- hydroxylated (001) surface of anatase TiO₂ with 4.7 terminal OH groups per nm², surface Ti atom (bonded to 5 O, and to O of the adsorbate; 1.6 Å below the adsorbate-free surface's top heavy atom) beside the adsorbed product of the step O-Ti(NMe2)3* + O3 → O-Ti(NMe2)2(NMeCH2-OOOH)* (earlier: Ti(NMe2)4 binds at O-H and loses NMe2 as HNMe2), surface concentration Γ = 0.78 nm⁻²: r2SCAN+rVV10 (remark: the real surface's full reconstruction is left out; the product may have lower forms) shortest bond length Ti-O 1.84 Å, longest bond length Ti-O 1.97 Å, bond length Ti-O (to the adsorbate) 2.34 Å